DFT results

crystal	symmetry	theory	result
CaNb2N4	Cmcm	r²SCAN	shortest Nb–N distance 1.96 Å; shortest Ca–N distance 2.35 Å
tetragonal Ru<sub>3</sub>MoV<sub>12</sub>	#123	r²SCAN	NN V–V separation 2.57 Å; shortest V–Ru distance 2.58 Å; shortest V–Mo distance 2.60 Å
tetragonal In<sub>2</sub>PtNi<sub>2</sub>Sc<sub>5</sub>	#127	r²SCAN	shortest Sc–Ni distance 2.55 Å; shortest Sc–Pt distance 2.81 Å; shortest Ni–In distance 2.99 Å
rhombohedral NiTl<sub>2</sub>Li<sub>2</sub>F<sub>6</sub>	#166	r2SCAN+U	shortest Li–F distance 1.78 Å; shortest Ni–F distance 2.02 Å; shortest Tl–F distance 2.72 Å
orthorhombic Al<sub>2</sub>Pd<sub>8</sub>Fe	#71	r²SCAN	shortest Pd–Al distance 2.56 Å; shortest Fe–Pd distance 2.63 Å
monoclinic Au<sub>3</sub>Fr	#12	r²SCAN	NN Au–Au separation 2.74 Å; shortest Fr–Au distance 3.41 Å
rhombohedral Ag<sub>6</sub>BaCl<sub>12</sub>	#148	r2SCAN+rVV10	shortest Ag–Cl distance 2.48 Å; shortest Ba–Cl distance 3.22 Å
orthorhombic ZrPbS<sub>3</sub>	#62	r²SCAN	shortest Zr–S distance 2.52 Å; shortest Pb–S distance 2.73 Å
tetragonal MgAgCsTe<sub>2</sub>	#119	r2SCAN+rVV10	shortest Ag–Te distance 2.85 Å; shortest Mg–Te distance 2.85 Å; shortest Cs–Te distance 3.93 Å
Ba2Zn3Sn4Ge	P-4m2	r²SCAN	shortest Zn–Sn distance 2.69 Å; shortest Sn–Ge distance 2.80 Å; shortest Ba–Zn distance 3.61 Å
Fr2InBr5	I4mm	r2SCAN+rVV10	shortest In–Br distance 2.54 Å; shortest Fr–Br distance 3.80 Å
orthorhombic TiSb	#63	r²SCAN	shortest Ti–Sb distance 2.69 Å
Ho3Ir2Ge3	Cmcm	r²SCAN	shortest Ir–Ge distance 2.47 Å; shortest Ho–Ir distance 2.96 Å; shortest Ho–Ge distance 2.99 Å
tetragonal Pd<sub>6</sub>VSb	#123	r²SCAN	NN Pd–Pd separation 2.74 Å; shortest V–Pd distance 2.74 Å; shortest Pd–Sb distance 2.80 Å
rhombohedral ZrP<sub>2</sub>S<sub>6</sub>	#146	r2SCAN+rVV10	shortest P–S distance 2.03 Å; shortest Zr–S distance 2.58 Å
monoclinic Y<sub>5</sub>SrTe<sub>6</sub>	#12	r2SCAN+rVV10	shortest Y–Te distance 3.05 Å; shortest Sr–Te distance 3.16 Å
La4Al2S	C2/m	r²SCAN	NN Al–Al separation 2.67 Å; shortest La–S distance 2.92 Å
monoclinic SnURb<sub>2</sub>Se<sub>4</sub>	#10	r2SCAN+rVV10	shortest U–Se distance 2.80 Å; shortest Sn–Se distance 3.00 Å; shortest Rb–Se distance 3.36 Å
C10H9NO2Se	P-1	r2SCAN+rVV10	shortest C–H distance 1.08 Å; shortest C–O distance 1.22 Å; NN C–C separation 1.38 Å; shortest C–N distance 1.39 Å; shortest N–Se distance 1.88 Å
hexagonal Ga<sub>3</sub>IrCa<sub>3</sub>Ge<sub>2</sub>	#189	r²SCAN	shortest Ir–Ga distance 2.68 Å; shortest Ga–Ge distance 2.74 Å; shortest Ca–Ir distance 2.92 Å
rhombohedral KNF<sub>6</sub>	#166	r²SCAN	shortest N–F distance 1.56 Å; shortest K–F distance 2.90 Å
monoclinic Al<sub>6</sub>ZnAg<sub>5</sub>	#12	r²SCAN	shortest Zn–Al distance 2.74 Å; shortest Ag–Al distance 2.75 Å
orthorhombic NiLaGe<sub>3</sub>	#65	r²SCAN	shortest Ni–Ge distance 2.37 Å; shortest La–Ge distance 3.15 Å
tetragonal Tl<sub>3</sub>Ac<sub>2</sub>Ba	#123	r²SCAN	shortest Ac–Tl distance 3.53 Å; shortest Ba–Tl distance 3.74 Å
tetragonal SnAl<sub>2</sub>Zr<sub>5</sub>	#140	r²SCAN	NN Al–Al separation 2.77 Å; shortest Zr–Al distance 2.88 Å; shortest Zr–Sn distance 3.05 Å
cubic AgBa	#221	r²SCAN	shortest Ba–Ag distance 3.53 Å
hexagonal Sn<sub>2</sub>Mn<sub>6</sub>ScGe<sub>4</sub>	#191	r²SCAN	shortest Mn–Ge distance 2.51 Å; shortest Mn–Sn distance 2.72 Å; shortest Sc–Ge distance 2.75 Å
Cs3Na2SnP3	Cmce	r2SCAN+rVV10	shortest Sn–P distance 2.54 Å; shortest Na–P distance 2.89 Å; shortest Cs–P distance 3.54 Å; shortest Cs–Na distance 3.59 Å
orthorhombic CuRbCl<sub>3</sub>	#60	r2SCAN+U+rVV10	shortest Cu–Cl distance 2.29 Å; shortest Rb–Cl distance 3.36 Å
Co2In2O7	I41/amd	r2SCAN+U	shortest Co–O distance 1.86 Å; shortest In–O distance 2.08 Å
monoclinic Au<sub>2</sub>Sr<sub>2</sub>Ba	#11	r²SCAN	NN Au–Au separation 3.11 Å; shortest Sr–Au distance 3.19 Å; shortest Ba–Au distance 3.33 Å
Ba2TaWO6	#225	r2SCAN+U	shortest Ta–O distance 1.99 Å; shortest W–O distance 2.12 Å; shortest Ba–O distance 2.91 Å